First-principles data

| formula | space group | system | theory | remark | ΔE_f [eV] |
|---|---|---|---|---|---|
| Ge | I41/amd | neutral interstitial fluorine atom (F_i), +1% biaxial (001) strain, 32-atom supercell, elemental reference states | PBE | doubtful: it includes the strain energy of another functional's geometry | -1.66 |
| PbSnSe2 | R-3m | neutral interstitial lithium atom (Li_i), 28-atom host supercell, chemical potentials taken from the elemental phases | vdW-DF-cx | doubtful: it includes the strain energy of another functional's geometry | -0.12 |
| ZrSn4S10 | P-3m1 | neutral tin self-interstitial (Sn_i), 45-atom host supercell, chemical potentials taken from the elemental phases | PBE+D3(BJ) | - | 0.63 |
| BaI2 | P31m | neutral barium self-interstitial (Ba_i), 27-site supercell, μ_Ba at the Ba-rich limit | PBE | doubtful | 0.81 |
| Pd | - | neutral interstitial hydrogen atom (H_i), 27-atom host supercell, chemical potentials taken from the elemental phases | PBE+D2 | doubtful: it includes the strain energy of another functional's geometry | -0.11 |
| Cd3Zn3S5Se | P3m1 | neutral vacant sulfur site (Vac_S) (site 3 of 5), 36-atom host supercell, chemical potentials taken from the elemental phases | MACE-MPA-0 (machine-learned potential) | - | 3.05 |
| Ga6N3P2As | P1 | neutral vacant gallium site (Vac_Ga) (site 5 of 6), 24-atom host supercell, chemical potentials taken from the elemental phases | PBEsol+D3(BJ) | doubtful: it includes the strain energy of another functional's geometry | 2.63 |
| HfZrO4 | Pc | neutral O vacancy (site 4 of 4), 24-atom cell, from the pure elements | PW91 | doubtful: it includes the strain energy of another functional's geometry | 6.34 |
| GaP | - | neutral phosphorus on the gallium site (P_Ga), 32-site supercell, μ_P at the P-rich limit | PBE+D3(BJ) | doubtful: it includes the strain energy of another functional's geometry | 2.01 |
| ordered In0.5Ga0.25Al0.25As | P-42m | neutral vacant indium site (Vac_In), 32-atom host supercell, chemical potentials taken from the elemental phases | LDA | doubtful: it includes the strain energy of another functional's geometry | 3.82 |
| BaTiSi3O9 | P-6c2 | neutral Ti-on-Si antisite, 28-atom cell, from the pure elements | PET-OMat-S (machine-learned potential) | - | -0.15 |
| Pt8GeSi3 | C2/m | neutral Ge-on-Pt antisite (next to 2 Ge, 6 Pt and 2 Si), 24-atom cell, from the pure elements | r2SCAN+rVV10 | doubtful: it includes the strain energy of another functional's geometry | 2.59 |
| TaWMoRu | F-43m | neutral vacant tantalum site (Vac_Ta), 32-atom host supercell, chemical potentials taken from the elemental phases | PBEsol | doubtful | 1.99 |
| TaSiC2 | P63mc | neutral silicon on the tantalum site (Si_Ta), 32-atom host supercell, chemical potentials taken from the elemental phases | revPBE | doubtful: it includes the strain energy of another functional's geometry | -0.09 |
| InAl2As3 | P3m1 | neutral interstitial hydrogen atom (H_i), 54-atom host supercell, chemical potentials taken from the elemental phases | PBEsol+D3 | doubtful: it includes the strain energy of another functional's geometry | 1.11 |
| MoSSe | P-6m2 | neutral selenium self-interstitial (Se_i), 36-atom host supercell, chemical potentials taken from the elemental phases | LDA | doubtful: it includes the strain energy of another functional's geometry | 2.09 |
| Ca3Ag3PAs2 | P3 | neutral vacant calcium site (Vac_Ca), 27-atom host supercell, chemical potentials taken from the elemental phases | optB86b-vdW | doubtful: it includes the strain energy of another functional's geometry | 3.72 |
| ordered GaSe0.75S0.25 | P3m1 | neutral interstitial copper atom (Cu_i), 32-atom host supercell, chemical potentials taken from the elemental phases | MACE-MPA-0+D3(BJ) (machine-learned potential) | - | 0.92 |
| ordered Al0.75Ga0.25N | Pm-3m | neutral vacant nitrogen site (Vac_N) (next to 4 Al and 2 Ga), 32-atom host supercell, chemical potentials taken from the elemental phases | PBE+D3(BJ) | doubtful: it includes the strain energy of another functional's geometry | 5.08 |
| ordered LiCl0.8Br0.2 | I4/mmm | neutral bromine on the chlorine site (Br_Cl) (site 1 of 2), 50-atom host supercell, chemical potentials taken from the elemental phases | r2SCAN | - | 0.51 |
| ordered Cd0.25Zn0.75S0.875Se0.125 | P3m1 | neutral vacant cadmium site (Vac_Cd) (next to 3 S and 1 Se), 48-atom host supercell, chemical potentials taken from the elemental phases | SevenNet-0 (machine-learned potential) | - | 2.60 |
| ordered Ga0.8Al0.2As | Cm | neutral arsenic self-interstitial (As_i), 30-atom host supercell, chemical potentials taken from the elemental phases | LDA | - | 3.26 |
| SnSi4C3Ge2 | Cm | neutral C vacancy (next to 4 Si), 30-atom cell, from the pure elements | PET-OMat-S (machine-learned potential) | - | -1.43 |
| HfGeO4 | Cmmm | neutral vacant germanium site (Vac_Ge), 24-atom host supercell, chemical potentials taken from the elemental phases | MACE-MPA-0 (machine-learned potential) | - | 10.16 |